First-principles data

With r²SCAN+DMFT on the frontier bands at 600 K, paramagnetic, we obtain for AgCl$_{6}$Rb$_{2}$V (P$\bar{3}$m1, No. 164) (bands: r2scan, kelvin: 600) a paramagnet's gap by DMFT on the frontier bands of 3.7 eV and a paramagnet's lasting local moment along one axis by DMFT on the frontier bands of 2 μB.

With r²SCAN+DMFT on the frontier bands at 600 K, paramagnetic, we obtain for cubic SrVO3 (Pm-3m) (bands: r2scan, kelvin: 600) a paramagnet's gap by DMFT on the frontier bands of 0.0 eV.

Calculations on MgO$_{5}$V$_{2}$ (Cmcm, No. 63) (bands: r2scan, kelvin: 600) with r²SCAN+DMFT on the frontier bands at 600 K, paramagnetic yield a paramagnet's gap by DMFT on the frontier bands of 3.4 eV and a paramagnet's lasting local moment along one axis by DMFT on the frontier bands of 1 μB.